| Formula | Space group | Case | Functional | Remark | Result | experiment |
|---|---|---|---|---|---|---|
| Ba3MgAl8 | Pmm2 | - | DFT-r2SCAN | - | mass per unit volume 3.49 g cm⁻³; energy above the convex hull of competing phases 59 meV per atom; crystal binding energy relative to isolated atoms 3.26 eV atom⁻¹; DOS at the Fermi level 0.39 per eV per atom | - |
| Nb3GaN | Cmcm | (130) surface | learned potential, on a structure that it relaxed and DFT didn't | - | N adsorption energy from a machine-learned potential (structure relaxed with the same potential) -1.54 eV | - |
| rhombohedral LaOF | R-3m | - | DFT-HSE06 | - | calculated E_g^dir 5.85 eV | - |
| Lu2SiI2 | R-3m, #166 | - | r²SCAN+rVV10 | - | net magnetic moment μ 0.00 μB per atom | - |
| (001) HgI2-type ZnCl2 surface | - | - | band alignment in G0W0 (on r²SCAN's bands) | - | G0W0 ionization potential 9.84 eV; depth of the G0W0 conduction band minimum below the vacuum level at the most stable surface 3.20 eV | - |
| Tl impurity in Ag at 500 °C and −1.5 GPa | - | - | LDA | positive pressure is hydrostatic tension | impurity–vacancy exchange barrier 0.422 eV; solute relaxation volume 7.00 Å^3; Q (impurity diffusion) 1.89 eV; log₁₀[D_solute/(cm² s⁻¹)] -14.19 | - |
| BeSO4 | I-4, #82 | - | r²SCAN+rVV10 | - | formation energy from the elements -2.02 eV atom⁻¹ | formation enthalpy = -1200.8 kJ/mol (tetragonal, 298 K) |
| NaLiMoO4 | P4122, #91 | - | G0W0 from r²SCAN | - | minimum direct G0W0 band gap (r2SCAN starting point) 7.06 eV; minimum direct gap minus fundamental gap from G0W0 on top of r2SCAN 0.00 eV | - |
| Y8Sb7 | Fm-3m, #225 | - | DFT-r2SCAN | - | average volume per atom 31.2 Å^3/atom | - |
| Li2ThBi2 | P-3m1, #164 | - | DFT-HSE06 | - | calculated VBM–CBM gap 0.69 eV | - |
| Si: silicon with 1 B and 1 F added, and 3 Si removed, in charge state −1, structure 3bc032 | - | - | DFT-r2SCAN | - | energy change from the start -0.03 eV | - |
| (100) SmPt2Si2 surface | P4/nmm, #129 | - | RPBE | - | E_ads of CH3 (RPBE) 0.67 eV; C adsorption energy (RPBE) 2.59 eV; difference in adsorption energy (C minus CH3) calculated with the RPBE functional 1.92 eV | - |